| Compound | Space group | Case | Method | Density of states N(E) averaged over approximately E_F ± 0.2 eV [states/eV per atom] |
|---|---|---|---|---|
| Pd₈Pt₂Rh | C2/m | (001) surface, 17.7 Å thick layer | PBEsol | 1.982 |
| Cs4CaF5 | I4/m | - | HSEsol | 0.121 |